Calculated properties

Crystal; Symmetry; Theory; Result
NaYIn2I6; R3; HSEsol; computed band gap 3.43 eV
hexagonal Zr3Ir2In3; P-62m; SevenNet-l3i5 (machine-learned potential); lowest optical phonon at the zone centre (negative if imaginary) 60.35 cm⁻¹
rhombohedral Cd6ZnTe7; R3m; HSE06; "lattice constant a 4.596 Å; lattice constant c 79.03 Å; density 5.627 g/cm³; mean distance to the nearest neighbour 2.801 Å"
tetragonal Ir5CuAl4; P4/mmm; HSE06; density of states within about 0.2 eV of the Fermi level 0.172 states/eV per atom